Computed values

- diamond cubic Si (space group Fd-3m), substitutional Ag, charge 0, spin 1/2, about Cs symmetry, nucleus: Si with 3 Si at 2.32 to 2.35 Å and 1 Ag at 2.48 Å, 3.97 Å from the atom with the most spin: DD-PBE0 on HSE06 geometries (remark: not the lowest state that a search found; not HSE06's ground state; may be spin-contaminated; sensitive to the k-mesh) net spin on the atom (in its Voronoi cell) -0.237 electrons
- gaseous AlH2(NH3), name: amminedihydridoaluminium: ωB97X-D3(BJ) Hirshfeld charge on the Al atom 0.08 e, Hirshfeld charge on each lone H on the central Al -0.19 e, Hirshfeld charge on the ammine ligand 0.30 e, Hirshfeld spin population on the Al atom 0.83, Hirshfeld spin population on each lone H on the central Al 0.06, Hirshfeld spin population on the ammine ligand 0.06
- reaction TiCl4* + SiH3* → TiCl3* + SiH3Cl* on the Si-terminated C54-TiSi2(111) surface: rev-vdW-DF2 (remark: further bonds break past the saddle) Ti-Cl distance in the transition state (breaking bond) 3.21 Å, Cl-Si distance in the transition state (forming bond) 2.82 Å, magnitude of the transition state's imaginary frequency (rigid slab) 64 cm-1, net Bader charge on the adsorbate in the transition state -1.31 e, zero-point correction to the forward barrier -0.02 eV
- 4H-SiC, complex formed by a C interstitial and an interstitial O atom, 4H polytype, charge 0, C1 symmetry, local vibrational mode: the highest of 6: DFT-r2SCAN isotope shift of the harmonic wavenumber (¹³C in place of ¹²C at the defect's C) -33.3 cm-1, isotope shift of the harmonic wavenumber (¹⁸O in place of ¹⁶O at the defect's O) -2.2 cm-1, isotope shift of the harmonic wavenumber (¹³C in place of ¹²C at a C 1.52 Å from the defect's C) -8.8 cm-1
- hydroxylated monoclinic HfO2(-111) with 2.3 terminal OH, 2.3 bridging OH and 2.3 H2O per nm², with B2H6 adsorbed, adsorbed as the whole molecule, 0.76 per square nanometre: RPBE-D3//r2SCAN+rVV10 (remark: not checked against measurements) adsorption energy (negative if bound) -0.39 eV
- dissociative electron ionisation of an isolated SiHClI2 molecule into SiHI2⁺, atomic chlorine and 2 outgoing electrons: ωB97M-V//ωB97X-D3(BJ) (remark: not checked against measurements) thermochemical threshold energy at 0 K 11.87 eV
- a-HfO2 between two TiN(001) contacts (5.2 extra O/nm²), O atom (bonded to 3 Hf at 2.03 to 2.16 Å; 2.2 Å from the defect's centre; 4.1 Å into the amorphous HfO2 from the electrode's outer plane) at an O vacancy (4.2 Å into the amorphous HfO2 from the electrode's outer plane) in a stack: PBEsol ΔSCF on r2SCAN geometries (remark: atoms' shifts narrowly missed their lab check; one small model of the interface; the stack has a lower, rebuilt form; includes a wider rearrangement of the stack) core-level O 1s binding-energy shift (relative to the same atom without the defect) 0.86 eV, initial-state part of the O 1s shift (relative to the same atom without the defect) 0.85 eV, final-state (screening) part of the O 1s shift (relative to the same atom without the defect) 0.01 eV
- As⁺ production from gas-phase AsS⁺ by loss of atomic sulfur: ωB97M-V//ωB97X-D3(BJ) (remark: not checked against measurements; an atom's spin-orbit lowering may be too small) dissociation energy at 0 K 5.74 eV
- CH3F adsorbed on bare Ru(0001), coverage 0.99 per nm², intact: RPBE (remark: the same calculation in r2SCAN+rVV10 missed its lab check; the program warned about an electronic state) adsorption energy (negative if bound) -0.02 eV
- polar Pca2₁ phase of ZrO2 with 12.5 cat.% Nb and N on 6.25% of anion sites, σ = 0, single SQS configuration, Zr28Nb4O60N4: DFT-r2SCAN (remark: not checked against measurements) lattice constant a 5.277 Å, lattice constant b 5.049 Å, lattice constant c 5.088 Å
- hexagonal WC (space group P-6m2), freestanding NW (wire axis ∥ [2-1-10], D = 1.21 nm), W16C16 per period, 32 atoms in total: RPBE on rescaled r2SCAN geometries (remark: functionals differ widely on its moments; its moments gain little, and may vanish with more k-points) largest atomic magnetic moment 0.17 μB, lowest atomic magnetic moment (negative if opposed to the largest) 0.00 μB, net sum of the atomic magnetic moments (per 32-atom cell) 0.44 μB
- 1,2,4-triazole adsorbed on amorphous SiO2 with 4.1 Si-CH3 per nm², adsorbed as the whole molecule, 0.69 per square nanometre: r2SCAN+rVV10 (remark: one small patch, and a learned potential made the glass) net Bader charge on the adsorbate 0.01 e, vacuum level shift on adsorption 0.27 eV
- a-InGaZnO4 (cooling rate 3 K/ps), Ga atom (bonded to 4 O; 2.89 Å from the defect) at an O vacancy holding two H (charge +2; as one H on metal and a hydroxyl; the missing O was bonded to 3 Ga; nearest metals Ga at 1.6 Å, Ga at 2.1 Å, Ga at 2.7 Å, Ga at 2.9 Å and In at 3.4 Å): LAK on r2SCAN geometries (remark: such values missed their lab check; a learned potential made the glass; includes a lasting rearrangement of the glass) quadrupole coupling C_Q of ⁷¹Ga 17.3 MHz
- diamond-cubic Ge, complex formed by substitutional N and substitutional P, ground-state structure at each charge state q: DFT-HSE06 relaxation volume (charge 0) -23.8 Å³, slope of the formation energy with tensile biaxial strain in the (001) plane (charge 0) 140 meV/%, slope of the formation energy with tensile strain under uniaxial stress along [110] (charge 0, minimum over orientations) -11 meV/%, slope of the formation energy with tensile strain under uniaxial stress along [110] (charge 0, maximum over orientations) 147 meV/%
- bromellite (BeO), interstitial H atom, charge -1, atom: O with 4 Be at 1.58 to 1.68 Å, 2.0 Å from the defect: r2SCAN ΔSCF (remark: such values missed their lab check) core-level O 1s binding-energy shift (relative to the perfect crystal) -1.14 eV, initial-state part of the O 1s shift (relative to the perfect crystal) -1.08 eV, final-state (screening) part of the O 1s shift (relative to the perfect crystal) -0.06 eV
- Cl replacing Si at the commensurate interface of B20 CoSi(001) with O-terminated α-quartz SiO2(0001), 1.54 nm² of interface per solute atom, surface cell ratio 8:7, relative rotation 0°, residual SiO2 strain 2.9% / 1.8%: DFT-r2SCAN (remark: this method missed its lab check; an idealized interface, with no sites tried inside the SiO2; the partner has distorted; the host has moments that may be an artifact; the interface was relaxed in a higher electronic state; a lower, rearranged form isn't counted; the conductor would break within itself first; the fracture surfaces are metastable; the bare oxygen-rich face may have a lower form) Rice-Wang change in the work of separation per solute atom (negative if embrittling) (solute on the CoSi fracture surface) -1.72 eV, change in the work of separation per area (solute on the CoSi fracture surface) -0.18 J/m²